When orthorhombic Hf2MoO4(PO4)2 [#60] is calculated with r²SCAN, the energy above the convex hull is 0.0 meV/atom, the cohesive energy per atom is 6.37 eV atom⁻¹, the mass density is 4.45 g cm⁻³ and the E_form (SOC) is -2.885 eV atom⁻¹.